Calculated properties

## WHfNbO6 (tungsten hafnium niobium oxide) in P312, trigonal
PBEsol results
remark: doubtful: the cells may be in different spin or electronic states, so their differences needn't come from the stated change
average nearest-neighbor distance: 2.006 Å

## Mg3BN3 in P4/mmm, tetragonal
r2SCAN results
incompressibility: 127 GPa

## alpha-PbO2-type TiO2, +1.2% strain applied along the [010] axis
SevenNet-0 (machine-learned potential) results
E_strain: 0.720 meV atom⁻¹
uniaxial tensile stress (negative in compression): 1.841 GPa

## spinel MgGa2O4 in Fd-3m, cubic
r2SCAN results
heat of formation: -2.41 eV per atom

## ZnCdAl2Ga2O8 in C2/m
HSE06 results
heat of formation: -2.07 eV per atom

## Rb2CdO2 (rubidium cadmium oxide) in I4/mmm, tetragonal
PBEsol results
softest optical mode frequency at q = 0 (negative if unstable): 59.06 1/cm

## YScIn2N4 (yttrium scandium indium nitride) in P2/m, monoclinic, (001) in-plane biaxial strain of +2.4%
HSE06 results
calculated smallest direct gap: 2.750 eV

## Na2Al2S3Te in C2, monoclinic
r2SCAN results
average volume per atom: 24.9 Å3/atom

## LuSc3N4 (lutetium scandium nitride) in P-43m, cubic
r2SCAN results
remark: without LO-TO splitting
highest-frequency Γ mode without LO–TO splitting: 613 1/cm

## Sc4ZnCd3Sn4 intermetallic in Imm2, orthorhombic
PET-MAD-S 1.6 (machine-learned potential) results
θD from elastic constants: 249.9 K

## Ca2MoO5 (calcium molybdenum oxide) in C2, monoclinic, pressurized to 6 GPa
HSEsol results
calculated energy band gap: 4.46 eV

## RuZn2Ga intermetallic in P63/mmc, hexagonal
PBEsol+DMFT results
largest local d moment surviving at long times in the paramagnet: 0.068 μB
largest instantaneous d-shell magnetic moment: 1.359 μB
quasiparticle mass renormalisation: 1.091